Calculated properties

When wz-Al₀.₇₅Sc₀.₂₅N with a cation-site Lu concentration of 4.17% (zero external stress, single Al₃₄Sc₁₂Lu₂N₄₈ SQS cell, lowest-lying free (unconstrained) switching path found, 48-f.u. cell) is calculated with GGA-PBEsol (remark: not checked against measurements), the switching barrier is 67.6 meV per formula unit.
We ran HSE06 ΔSCF on r2SCAN+rVV10 geometries on a Si atom (bonded to N and 3 C) of intact adsorbed SiMe3(NMe2) on clean a-InGaZnO₄ slab (adsorbed at a surface density of 0.86 × 10¹⁴ per cm²) (remark: not checked against measurements; one small patch, and a learned potential made the glass) and found that its core-level Si 2p3/2 binding-energy shift (relative to Si bonded to N and 3 C in gaseous SiMe3(NMe2)) is 0.93 eV.
We ran r2SCAN on r2SCAN+rVV10 geometries on a Cl atom (bonded to Hf, and to Mo of the surface; one of 3 alike) of intact adsorbed HfCl4 on bare Mo(110) (coverage 0.89 per nm²) and found that its Bader charge of Cl (ground state) is -0.68 e, its Bader charge of Cl (with the core hole, counting its charge) is -0.07 e, its adsorbate's gain of Bader electrons with the core hole (which overstates the charge transfer) is 0.63 and its range of the initial-state Cl 2p3/2 shifts over the like atoms (highest less lowest) is 0.26 eV.
We ran scalar-relativistic r2SCAN on the F + Cr system (two neutral atoms in free space) (lowest electronic state located, positive if the negative end points away from Cr) and found that its dipole moment (0.9 Å apart) is -3.60 D, its dipole moment (1 Å apart) is -3.12 D, its dipole moment (1.1 Å apart) is -1.76 D, its dipole moment (1.2 Å apart) is -1.05 D, its dipole moment (1.3 Å apart) is -0.20 D and its dipole moment (1.4 Å apart) is 0.67 D.
When a Ga atom (bonded to 4 O at 1.83 to 1.87 Å) in amorphous oxide with a metal composition of In:Ga:Zn = 2:1:3 (pristine, quenched model 1) is calculated with HSE06 on r2SCAN geometries (remark: such values missed their lab check; a learned potential made the glass), the quadrupole coupling C_Q of ⁷¹Ga is 12.1 MHz.
When an O atom (bonded to 1 In and 2 Ga; 2.69 Å from the defect) at an O vacancy holding two H (charge 0; as two H on metals; the missing O was bonded to 2 In, 1 Ga and 1 Zn; nearest metals In at 1.6 Å, Ga at 1.8 Å, Zn at 2.7 Å, In at 3.3 Å and Ga at 3.8 Å) in amorphous oxide with a metal composition of In:Ga:Zn = 1:3:2 is calculated with LAK on r2SCAN geometries (remark: such values missed their lab check; a learned potential made the glass; the structure isn't a minimum in HSE06; includes a lasting rearrangement of the glass), the quadrupole coupling C_Q of ¹⁷O is 3.71 MHz.
When a Ga atom (bonded to 4 O; 3.00 Å from the defect) at an O vacancy holding one H (charge -1; as H on metal; the missing O was bonded to 3 Ga; nearest metals Ga at 1.6 Å, In at 1.8 Å, Ga at 2.1 Å, Ga at 3.1 Å and Ga at 3.4 Å) in amorphous In-Ga oxide (In:Ga = 1:5) is calculated with r²SCAN (remark: not checked against measurements; a learned potential made the glass; metals trap two of the electrons, and in HSE06 such forms are almost never as stable as charge +1; without the cell's charged background, about 0.2 eV higher per unit of positive charge; with the core hole its sign may differ), the initial-state Ga 1s binding-energy shift (relative to its element's mean in the defect-free film) is -0.34 eV and the initial-state Ga 1s binding-energy shift (relative to the same atom without the defect) is -0.47 eV.
We ran transition-state theory on HSE06-D3(BJ)//r2SCAN+rVV10 on the reaction O-H* + Ru(EtCp)2 → O-Ru(EtCp)* + EtCpH (Ru(EtCp)2 = bis(ethylcyclopentadienyl)ruthenium) at a full inhibitor layer of butyl(dimethylamino)dimethylsilane (bound by SiMe2(nBu)(NMe2) + H* → SiC6H15* + C2H7N; 0.7 per nm²) on SiOCH, modeled as methylated amorphous SiO₂ with 2.8 Si-CH₃ and 1.4 OH per nm² (1.45 nm² surface unit cell, gas-phase pressure of 10 Pa) (remark: not checked against measurements; one patch of a glass that a learned potential made; the slab may have a lower form; with estimated vibrations) and found that its log10 of the net rate per site in s⁻¹, ignoring competing reactions (150 °C) is -28.7, its log10 of the net rate per site in s⁻¹, ignoring competing reactions (250 °C) is -22.5 and its log10 of the net rate per site in s⁻¹, ignoring competing reactions (350 °C) is -18.4.
When the Cl-for-O substitution in amorphous In-Zn oxide with 1 In to every 3 Zn (O site originally coordinated by three Zn at 1.95, 1.98 and 2.01 Å and one In at 2.22 Å) is calculated with HSE (remark: a learned potential made the glass; not checked against measurements; one site in one model), the transition level below conduction band (+1/-1) is -1.52 eV.
We ran HSE on a Ca_W center in tungstenite (tungsten(IV) sulfide) (P6₃/mmc, #194) and found that its emission width at 300 K (hole capture at charge -2) is 0.18 eV.
When the decomposition of chemisorbed or physisorbed CH₂CHCCH to surface-bound CH₂CHCC and H on Al/Co-terminated CoAl(110) is calculated with harmonic transition-state theory on r2SCAN+rVV10//rev-vdW-DF2 (remark: the same calculation in rev-vdW-DF2 missed its lab check on barriers; the slab's lower magnetic state isn't used), the log10 of the forward rate constant in s⁻¹ (200 °C) is 3.9, the log10 of the forward rate constant in s⁻¹ (300 °C) is 5.7, the log10 of the forward rate constant in s⁻¹ (400 °C) is 6.9, the log10 of the backward rate constant in s⁻¹ (300 °C, per site at unit coverages) is 4.4 and the log10 of the reaction probability per collision from the gas (300 °C) is 0.0.
When a 4-atom Cu cluster on hydroxylated monoclinic HfO2(-111), with 2.3 terminal OH and 2.3 bridging OH per nm² (no chemical reaction with the support) is calculated with GGA-PBEsol (remark: the same calculation in r2SCAN+rVV10 missed its lab check), the energy of the heaped or upright form less the flat-lying form is 0.80 eV.
When the gas-phase reaction Ta(SiMe3)F4 → TaF4 + SiMe3 is calculated with ωB97M(2)//PBE0-D3(BJ) (remark: not checked against measurements), the bond dissociation enthalpy at 298 K is 247.9 kJ/mol.
When Y on Al's site in alpha-Al2O3 (R-3c) (charge +1, spin 1/2, about C1 symmetry, nucleus: Y with 8 O at 2.06 to 3.07 Å, part of the defect, 4.19 Å from the atom with the most spin) is calculated with DD-PBE0 on HSE06 geometries (remark: the isotropic part lacks core polarization), the isotropic ⁸⁹Y hyperfine coupling a is -8.48 MHz and the axial ⁸⁹Y hyperfine coupling b (A∥ = a + 2b) is -2.60 MHz.
We ran HSE06-D3(BJ)//r2SCAN+rVV10 on the reaction GeH4(g) → GeH3* + H* (dissociative adsorption; GeH3 goes to the Al rest atom and H to the Al adatom) at an adatom and the nearest rest atom (bare Al and bare Al) on clean AlN(0001) 2x2, Al adatom model (1.00 nm² supercell) (remark: not checked against measurements) and found that its adsorption energy before reaction (negative if bound) is -0.72 eV.
We ran scalar-relativistic ωB97M-V on an isolated pair of neutral Mn and As atoms (lowest electronic state found, relative to the separate atoms) (remark: not checked against measurements) and found that its interaction energy (0.6 Å apart) is 731.0 eV, its interaction energy (0.7 Å apart) is 441.1 eV, its interaction energy (0.8 Å apart) is 272.2 eV, its interaction energy (0.9 Å apart) is 168.2 eV, its interaction energy (1 Å apart) is 104.8 eV and its interaction energy (1.1 Å apart) is 66.19 eV.
When one triplet O2 molecule in Si₄₄N₆₂H₂₆ supercell representing amorphous SiN:H with 20 at% H is calculated with r2SCAN on r2SCAN+rVV10 geometries (remark: not checked against measurements; the glass is a bond-switching model; the search can miss sites where the gas takes an electron or reacts; for the intact gas, which may also react with the glass; may be too low, as a cell with no path isn't counted; in some cells the gas is partly an ion, which semilocal DFT favours, or some of the gas's spin passes to the glass), the barrier to permeation (highest point of the easiest path through the glass, relative to the free gas, median over 4 cells) is 2.15 eV and the barrier to diffusion (highest point of the easiest path through the glass, relative to the lowest site, median over 4 cells) is 1.84 eV.
We ran scalar-relativistic CCSD(T) on the Mn + Re system (two neutral atoms in free space) (lowest state found, head-on (180° c.m. scattering), c.m. energies) (remark: not checked against measurements; lacks spin-orbit coupling, which matters here; less sure, as one determinant describes the pair poorly) and found that its distance of closest approach (at 1 eV) is 2.121 Å and its distance of closest approach (at 3 eV) is 1.707 Å.
We ran HSE06 at r2SCAN's lattice on F on N's site next to F on N's site in wurtzite GaN (P63mc) (charge +2, C1 symmetry, local vibrational mode: the highest of 2, in a phonon gap) (remark: its lab check passed, but had no case like this) and found that its harmonic wavenumber is 372 cm-1.
When the reaction Si-H* + SiH3(NSi2H6) → Si-SiH3* + disilazane (ligand exchange on a hydrogen-ended surface) on Si(100)-(2×1), with one H on each dimer atom (1.18 nm² cell) is calculated with transition-state theory on HSE06-D3(BJ)//r2SCAN+rVV10 with a CCSD(T) cluster correction (remark: not checked against measurements), the log10 of the rate constant of crossing the barrier in s⁻¹ (from the adsorbed state, 300 °C) is -4.3 and the log10 of the rate constant of crossing the barrier in s⁻¹ (from the adsorbed state, 400 °C) is -1.9.
When an acetylacetonate (acac) adlayer on Ir(211) (1.09 nm² cell, acac: acetylacetonate) is calculated with r2SCAN+rVV10//rev-vdW-DF2 (remark: not checked against measurements; a forced packing, past saturation), the mean formation energy per adsorbate (4.6 per nm², against CH4(g), H2O(g) and H2(g)) is 5.26 eV.
We ran r2SCAN+rVV10 on tetragonal (P42/nmc) HfO2 with Nd on 18.8% of the cation sites and compensating vacancies on 4.69% of the O sites (stress-free, one quasi-random Hf26Nd6O61 cell) (remark: the tetragonal cell is distorted, and is tetragonal only on average; nearer to cubic than to tetragonal) and found that its effective coordination number of Nd is 7.4, its mean bond length of Nd is 2.405 Å, its effective coordination number of Hf is 6.5, its mean bond length of Hf is 2.132 Å, its effective coordination number of O is 3.3 and its mean bond length of O is 2.159 Å.
When complex of one Al atom on an Pd site and one Pd vacancy in Pd₂Al₃ (P3̄m1, #164) is calculated with PBEsol + transition-state theory with r2SCAN vibrations (remark: the same calculation in r2SCAN missed its lab check on diffusion in compounds; a lower path may exist), the log10 of the defect's own diffusion coefficient in cm²/s at 300 °C (in the basal plane) is -18.2.
We ran PBE0-D3(BJ) on gaseous SnCl2(NH2)2 and found that its dipole moment is 1.75 D, its HOMO energy is -8.18 eV, its calculated HOMO-LUMO gap is 6.44 eV, its zero-point energy is 140.3 kJ/mol, its standard entropy at 298 K is 394 J/(mol K) and its harmonic wavenumber of the strongest infrared band is 559 cm-1.
We ran a collision-limit estimate on ωB97M(2)//PBE0-D3(BJ) with Lindemann falloff on the gas-phase reaction WF5 → WF4 + F (remark: not checked against measurements) and found that its log10 of an upper bound on the rate constant in s⁻¹ (300 °C, in 100 Pa of N2) is -23.9.
When electron-impact ion-pair formation from gas-phase Ir(N₂) giving N₂⁺ + Ir⁻ is calculated with B2GP-PLYP-D3(BJ)//ωB97X-D3(BJ) (remark: not checked against measurements), the thermochemical threshold energy at 0 K is 15.16 eV.
When a C atom (in C9H24HfN3; bonded to 3 H and N; C-N 1.46 Å; one of 2 alike) of the adsorbed product of the step O-H* + Hf(NEtMe)4 → O-Hf(NEtMe)3* + HNEtMe on hydroxylated (111) surface of bixbyite-type In₂O₃ with a bridging OH coverage of 3.4 nm⁻² (adsorbed at a surface density of 0.56 × 10¹⁴ per cm²) is calculated with HSE06 ΔSCF on r2SCAN+rVV10 geometries (remark: its lab check passed, but had no case like this; the product may have lower forms), the core-level C 1s binding energy (from the vacuum level of the adsorbate-free surface, calibrated to one measured line) is 289.74 eV.
When the Be + Se system (two neutral atoms in free space) (most stable electronic state found, E = 0 for the dissociated atoms) is calculated with scalar-relativistic CCSD(T) (remark: not checked against measurements), the interaction energy (0.1 Å apart) is 9496.8 eV, the interaction energy (0.125 Å apart) is 6585.8 eV, the interaction energy (0.15 Å apart) is 4762.1 eV, the interaction energy (0.2 Å apart) is 2710.9 eV, the interaction energy (0.25 Å apart) is 1692.9 eV and the interaction energy (0.3 Å apart) is 1141.3 eV.
We ran HSE06 + Boltzmann transport with a constant mean free path on LiMgPdSn (F4̄3m, #216) (geometry optimized at the r²SCAN level) (remark: the same calculation in r2SCAN missed its lab check) and found that its apparent carrier density from the size of the mean Hall coefficient at 295 K is 2.45 ×10²² cm⁻³ and its Hall mobility at 295 K per nm of mean free path is 2.12 cm²/(V s).
We ran DLPNO-CCSD(T)/CBS//B3LYP-D4 plus ωB97M-V/SMD solvation on the solution-phase reaction H₂O₂ + Si(OH)(GeH₃)(SiH₃)₂ → H₂O + Si(OH)(SiH₃)₂(OGeH₃) (solvent: water) (pure water as a continuum only, non-dissociated solutes at 1 mol/L) (remark: checked against only a few measurements) and found that its Gibbs energy of reaction at 25 °C is -450.1 kJ/mol.
When an Iᵢ center in copper dialuminide (CuAl₂) (I4/mcm, #140) (another low-energy configuration, substitutional I on the Al sublattice with the ejected Al left off-lattice, I with 4 Cu and 12 Al neighbors and 0.18 Å from the closest Al site of the perfect crystal) is calculated with r²SCAN, the Bader charge of I is -0.54 e and the Bader volume of I is 25.8 Å³.
We ran r2SCAN ΔSCF on r2SCAN+rVV10 geometries on an O atom (in C6H17N2OZr; bonded to H and Zr, and to Zr of the surface) of the adsorbed product of the step O-Zr(NEtMe)3* + H2O → O-Zr(NEtMe)2(OH)* + HNEtMe (earlier: Zr(NEtMe)4 binds at O-H and loses NEtMe as HNEtMe) on hydroxylated m-ZrO₂(1̄11) at a bridging OH coverage of 4.5 nm⁻² (adsorbed at a surface density of 0.75 × 10¹⁴ per cm²) (remark: its lab check passed, but had no case like this; the product may have lower forms) and found that its core-level O 1s binding energy (from the vacuum level of the adsorbate-free surface, calibrated to one measured line) is 536.53 eV, its core-level O 1s binding-energy shift (relative to the substrate's own line) is 1.87 eV, its initial-state part of the O 1s shift (relative to the substrate's own line) is 0.76 eV and its final-state (screening) part of the O 1s shift (relative to the substrate's own line) is 1.11 eV.